DFT results

Task: estimate the DD-RSH-CAM result for the Cd_Pb defect in ordered PbZr0.5Ti0.5O3 [R3m] (lattice site of multiplicity 3 and Wyckoff letter a, bonded to 9 O, bond lengths averaging 2.77 Å) (remark: this charge state isn't settled).
Answer: distance from the Cd atom to its nearest neighbour, O (charge 0) 2.27 Å, displacement of the Cd atom from the lattice site (charge 0) 0.49 Å, distance from the Cd atom to its nearest neighbour, O (charge -1) 2.46 Å, displacement of the Cd atom from the lattice site (charge -1) 0.10 Å, distance from the Cd atom to its nearest neighbour, O (charge -2) 2.85 Å and displacement of the Cd atom from the lattice site (charge -2) 0.30 Å

Q: What does harmonic transition-state theory on r2SCAN+rVV10//rev-vdW-DF2 give for the reaction Ti(CH3)2Cp2* → Ti(cyclo[CCHCHCHCH])(CH3)2(Cp)* + H* on Si-terminated C54-TiSi2(111) precovered with 8.8 Si per nm² (1.82 nm² cell) (remark: the same calculation in rev-vdW-DF2 missed its lab check on clean surfaces' barriers; a pose with a barely broken bond is lower; an adsorbed state may be short-lived; the search may have missed a lower arrangement of the layer; may be too fast, as any rise to the separated fragments isn't counted)?
A: The log10 of the forward rate constant in s⁻¹ (200 °C) is 4.0, the log10 of the forward rate constant in s⁻¹ (300 °C) is 5.4 and the log10 of the forward rate constant in s⁻¹ (400 °C) is 6.4.

Task: estimate the transition-state theory with Eckart tunneling on PBE0-D3(BJ)//ωB97X-D3(BJ) result for the gas-phase insertion pathway from SiCl4 + SiHCl to SiHCl2SiCl3 (remark: the same calculation in ωB97M-V missed its lab check on rates; may be far slower at low pressure).
Answer: log10 of the rate constant in cm³ molecule⁻¹ s⁻¹ (100 °C, high-pressure limit) -13.9, log10 of the rate constant in cm³ molecule⁻¹ s⁻¹ (200 °C, high-pressure limit) -14.0, log10 of the rate constant in cm³ molecule⁻¹ s⁻¹ (300 °C, high-pressure limit) -13.9 and log10 of the rate constant in cm³ molecule⁻¹ s⁻¹ (400 °C, high-pressure limit) -13.9

Q: What does ωB97X-D3(BJ) give for the gas-phase insertion pathway from SiF4 + SiF2 to SiF3SiF3?
A: The reaction entropy at 298 K and 1 bar is -156.3 J/(mol K) and the zero-point contribution to the reaction enthalpy is 6.7 kJ/mol.